{"compound": "clean Ru(0001) surface", "system": "reaction SiH3(NiPr2) → SiH3* + NiPr2* (SiH3(NiPr2) = (diisopropylamino)silane) at a full inhibitor layer of butanethiol (bound by BuSH → C4H9S* + ½ H2; 5.7 per nm²), 1.57 nm² cell, gas at 10 Pa", "method": "transition-state theory on r2SCAN+rVV10", "remark": "not checked against measurements; from a constrained structure, not a true saddle; the inhibitors move aside, over an unknown barrier; with estimated vibrations", "log10 A (s⁻¹), reaction from the adsorbed state, 250 °C": 12.7, "log10 of the forward rate constant from the adsorbed state (s⁻¹) at 250 °C": -40.1}
{"compound": "Ag cluster (n = 4) deposited on α-cristobalite SiO2(101) with 4.9 Q³ (single) silanols per nm²", "system": "unreacted with the surface", "method": "HSE06+D3(BJ)//r2SCAN+rVV10", "remark": "the same calculation in r2SCAN+rVV10 missed its lab check; may include a change of the surface itself", "energy of the heaped or upright form less the flat-lying form [eV]": -0.01}
{"compound": "Zr at the Σ5 (310)[001] symmetric tilt grain boundary in bcc Mo", "system": "substituting for Mo 2.1 Å from the boundary plane, one solute atom per 0.78 nm²", "method": "r²SCAN", "remark": "this method missed its lab check", "dopant or impurity segregation energy, bulk Mo substitutional site as zero (negative if trapped) [eV]": 0.00}
{"compound": "SiH2F adsorbed on Ni/Si-terminated NiSi(111)", "method": "r2SCAN+rVV10//rev-vdW-DF2", "remark": "the same calculation in rev-vdW-DF2 missed its lab check", "ΔE_f (vs. HF(g), SiH4(g), H2(g)) [eV]": -2.12}
{"compound": "amorphous 1:3:6 indium-gallium-zinc oxide", "system": "O vacancy holding one H (charge 0; as H on metal; the missing O was bonded to 1 Ga and 3 Zn; nearest metals Ga at 1.8 Å, Zn at 2.0 Å, Zn at 2.0 Å, Zn at 2.6 Å and In at 3.3 Å)", "method": "HSE", "remark": "not checked against measurements; a learned potential made the glass", "relative energy E_rel (zero at the mean of the two neighboring charge states, positive for a never-stable form) [eV]": 0.83}
{"compound": "fifth transition state in the aqueous cleavage of the Si-N bond of Si(NH2)F2-N(SiH3)2 (a cluster model of silicon nitride) by water", "system": "3 further explicit waters, in pure water, associative path; at this point: Si-N breaks", "method": "B3LYP-D4/C-PCM", "Si–N(leaving group) distance [Å]": 2.444, "imaginary frequency magnitude [cm^-1]": 99}
{"compound": "HfO2", "space_group": "P42/nmc", "system": "interstitial Ni", "method": "HSE", "remark": "a lower state may be missing; less sure for a partly filled d or f shell; the host's gap may be too narrow; this method missed its lab check", "trap level E_t − E_v (2+/+) [eV]": 3.66, "trap depth E_c − E_t (2+/+) [eV]": 2.65, "trap level E_t − E_v (+/2-) [eV]": 5.11, "trap depth E_c − E_t (+/2-) [eV]": 1.21}
{"compound": "short-circuited capacitor of tetragonal P4mm PbTiO3(001) with Ir-terminated IrAl(001) electrodes", "system": "17 cation planes thick, ending in TiO2, CsCl-type IrAl strained to fit the film, abrupt single-domain model", "method": "r2SCAN+rVV10", "remark": "not checked against measurements; the electrode is strained by up to 8.3%; carriers spilled into the film in r2SCAN+rVV10, so barriers and fields reflect a pinned band edge, not the interface", "out-of-plane polarization at the film center normalized to the bulk value [%]": 86}
{"compound": "initially bare AlN(10-10), after adsorbing 13.0 H per nm²", "system": "reaction H(g) → H(surface), 0.93 nm² cell", "method": "HSE06//r2SCAN+rVV10", "remark": "not checked against measurements", "average reaction energy from zero to this coverage [eV]": -3.11}
{"compound": "ZnInGaO4", "space_group": "R3m", "system": "niobium atom occupying an indium lattice site, ordered model, charge +2, no free-carrier scattering, 1e20 defects/cm³", "method": "HSE06 (partly with r2SCAN force constants) + T-matrix and Boltzmann transport", "remark": "the same calculation in r2SCAN missed its lab check on dopants that give free carriers; the defect's scattering is probably a little low; the change in the bonds probably reaches beyond the atoms calculated; the real, disordered material conducts heat much less well", "κ_L (⊥ c, 300 K) [W/mK]": 22.1, "c-axis lattice thermal conductivity κ_L at room temperature [W/mK]": 16.4}
{"compound": "a-InGaO (In:Ga = 1:1)", "system": "O atom (bonded to 2 In and 1 Ga; 2.73 Å from the defect) at interstitial H (charge -1; as H on metal; nearest metals In at 1.9 Å, In at 2.0 Å, Ga at 2.6 Å, In at 2.9 Å and Ga at 3.4 Å)", "method": "r²SCAN", "remark": "not checked against measurements; a learned potential made the glass; usually not the lowest form at this charge; includes a lasting rearrangement of the glass; without the cell's charged background, about 0.2 eV higher per unit of positive charge; with the core hole its sign may differ", "O 1s binding energy shift in the initial-state approximation, relative to the O mean in the pristine film [eV]": -0.35, "defect-induced initial-state shift in the O 1s binding energy of the same atom [eV]": -0.16}
{"compound": "the reaction HCOOH* → COOH* + H* on Rh(111) precovered with 3.0 CH2CHCH2 per nm²", "system": "1.01 nm² cell", "method": "r2SCAN+rVV10//rev-vdW-DF2", "remark": "the same calculation in rev-vdW-DF2 missed its lab check on clean surfaces' barriers; the slab's lower magnetic state isn't used", "activation energy from the adsorbed reactant [eV]": 0.18, "reverse reaction barrier with respect to separately adsorbed products [eV]": 1.15}